HSE06 predicts that MnTiO3-II (temperature: 300) (remark: without scattering by spins) has a phonon thermal conductivity in the direction of highest conductivity at 300 K from HSE06 Boltzmann transport calculations of 6.72 W/m-K, a mean lattice contribution to the thermal conductivity at 300 K with all elements monoisotopic (Boltzmann equation, HSE06) of 6.64 W/m-K, an a-axis lattice thermal conductivity at 300 K (BTE, HSE06) of 6.72 W/m-K, a lattice contribution to the thermal conductivity along b at 300 K (Boltzmann transport, HSE06 hybrid functional) of 6.72 W/m-K and a phonon thermal conductivity along c at 300 K from Boltzmann transport calculations with the HSE06 hybrid functional of 6.44 W/m-K. r2SCAN+U gives monoclinic Zn3Mo2O9 (P21/m) a magnetization M of 0.0 Bohr magnetons per atom. r2SCAN+rVV10 predicts that the monoclinic Sc3AsTe3(100) surface (P21/m) has a γ_surf of 0.5 J/m². r2SCAN predicts that orthorhombic TmCo2Ga3 (Cmcm) has a cell volume per atom of 15 A^3/atom. r2SCAN+U gives triclinic CuPO3F (P-1) a computed Eg^dir of 2.20 eV. r2SCAN gives zinc blende CaS a computed Eg^dir of 4.21 eV. When CaS (phase not stated) is measured, the smallest direct gap is 5.34 eV (2 K, at X). r2SCAN+rVV10 predicts that orthorhombic CaY2Se2S2 (Pnma) has a formation enthalpy of -2.3 eV atom⁻¹. r2SCAN gives trigonal Pb2Tm6MnS14 (P3) (remark: 4f moments left out; the magnetic order is undecided) a magnetization M of 0.2 Bohr magnetons per atom. r2SCAN gives tetragonal Hf4CoGa (P4/nbm) a D_calc of 12.41 g/cm^3, a formation energy ΔEcp relative to the most competing phases of 104 meV/atom, an energy of cohesion of 5.77 eV atom⁻¹ and a DOS at EF of 0.95 per eV per atom. r2SCAN+U gives calcium ferrite (CaFe2O4) a formation enthalpy of -2.2 eV atom⁻¹. When it is measured, the formation enthalpy is -1479.5 kJ/mol (298 K). DD-RSH-CAM with spin-orbit coupling gives IrN2 (P21/c) a computed Eg of 0.8 eV. r2SCAN+rVV10 predicts that the BaNiO3-type BaTiSe3(11-21) surface has a γ_surf of 0.5 J/m². phonons alone in r2SCAN, at 300 K predicts that AlB2-type TbB2 has an electronic mean free path ℓ at T = 300 K from r²SCAN, with any spin–orbit coupling correction included of 8.4 nm and a phonon-limited electrical resistivity at 300 K (r2SCAN, including any spin-orbit correction) of 16.55 μΩ cm. r2SCAN gives the cubic NaCd3O4(100) surface (Pm-3m) a γ_surf of 0.7 J/m². Slack's formula on r2SCAN's elastic constants predicts that tetragonal AgAlTe2 (I-42d) has a lattice thermal conductivity at 300 K from the Slack model of 1.36 W/m-K. r2SCAN+U gives Sr3CuFe2O8 (Pmm2) a maximum atomic magnetic moment μ_max of 3.51 μ_B, a magnetic polarization J of 0.00 T, a magnitude of the spin polarisation of the Fermi-level density of states of 0.00 % and an energy change from FM to the most stable non-FM ordering of -7 meV per magnetic atom.